At the CCSD(T)//ωB97X-D3(BJ) level, the gas-phase dissociation Si(OH)2(OMe) → Si(OH)(OMe) + OH (remark: not checked against measurements) shows a BDE(0 K) of 3.37 eV.
According to CCSD(T)//ωB97X-D3(BJ), cleavage of the CFI–Br bond in gas-phase CFBrI (remark: not checked against measurements) has a BDE(0 K) of 1.96 eV.